r²SCAN predicts that alpha-Hf₂O(PO₄)₂(001) surface (space group No. 12) (HfO₃-terminated, with OP beneath) has an outward relaxation of surface Hf atoms relative to the slab center of -0.32 Å.
r²SCAN+rVV10 with HSE06 band edges gives substitutional silicon on the aluminum site in BaAl₂Te₄ (barium aluminum telluride) (space group No. 125) (Wyckoff position 2c at (0.75, 0.25, 0), growth conditions giving the defect its lowest formation energy) a defect formation energy at the valence band maximum (q = +1) of -0.81 eV.
r²SCAN with HSE06 band edges predicts that In on Cd's site in CsCdP3O9 (space group Pnma) (in the growth that favours it most) has a defect formation energy E^f for a mid-gap Fermi level of -0.20 eV.
PBE0 predicts that the silicon-hafnium pair (Si_La–Hf_La) in hexagonal La₂O₃ (space group No. 164) (remark: the host may rearrange around Hf_La–Si_La(0); Hf_La–Si_La(-2) has rearranged away from the named sites; the host may rearrange around Hf_La–Si_La(-2)) has a (0/2-) level relative to the valence band maximum of 5.25 eV.